Calculated properties

Au1 Ga3 Ni4 [P4/mmm, no. 123], neutral V_Ga (site 3 of 3), 32-atom cell, from the pure elements by DFT-r2SCAN → formation energy E_f 1.50 eV